Calculated properties

Sr3Ti2ZrO9 (No. 164), +1.2% biaxial strain parallel to (0001)
functional: r²SCAN
a: 5.698 Å
c-axis length: 6.860 Å
density: 5.111 g/cm³
average nearest-neighbour interatomic distance: 2.133 Å
minimum first-shell distance around Ti: 1.951 Å
maximum distance from Ti to its first-shell neighbors: 1.984 Å